Simulation summary

crystal	symmetry	system	theory	remark	result
Sc2Cu4Dy2K2S9	C2/m	-	a fit to the RPA's screening (on r2SCAN's bands)	-	range-separation parameter 1.29 Å⁻¹
Ga8In3GdF36	P321	pair: Ga Gd	a learned potential, in random cells that it relaxed and DFT didn't	-	MLIP ordering energy (MLIP-relaxed cells, no DFT relaxation) 20 meV per atom
AlLiTeSe	Pna21	-	HSE06	-	calculated Eg 3.65 eV
ZrPbBa2O6	R-3	(01-12) surface plane	r²SCAN	-	ionization potential (IP) 4.49 eV
Sn3BN3	P63/m	-	DD-r2SCANH with spin-orbit coupling	-	calculated Eg 0.71 eV
Ga5Y4Ba	Cmcm	-	r2SCAN+rVV10	the magnetic order is undecided	maximum local moment m_max 0.11 Bohr magnetons; magnetization 0.03 T; spin polarization ratio at the Fermi energy (absolute value) 29 %
Al8Bi2O15	C2/c	-	r²SCAN	-	net spin moment 0.00 μB/atom
SnGe3Se8O24	P21/c	(010) surface plane	r2SCAN+rVV10	-	ionization potential (IP) 7.82 eV